* CrFeCo4 (P-1): MACE-MPA-0 (machine-learned potential) average volume per atom 10.9 A^3/atom
* tavorite LiFeSO4F, substitutional vanadium impurity at the S site, 1 of 4 replaced: GGA-PBEsol (remark: doubtful) total spin moment per cell 0.023 μ_B, max. atomic spin moment m_s 3.546 μ_B